We ran PBEsol ΔSCF on r2SCAN geometries on a native C interstitial neighboring a Mg-for-Si substitution in 4H-silicon carbide [P6₃mc] (4H polytype, charge -2, on the Si site with 4 C at 1.88 to 1.89 Å and the C site with 4 Si at 1.88 to 1.90 Å, atom: Mg with 5 C at 2.06 to 2.18 Å, part of the defect) (remark: such values missed their lab check, which had only other elements; the frozen core may make Mg's shifts 10 to 20% too large) and found that its Mg 2p XPS chemical shift vs. Mg on the Si site (q = -2) is 0.47 eV.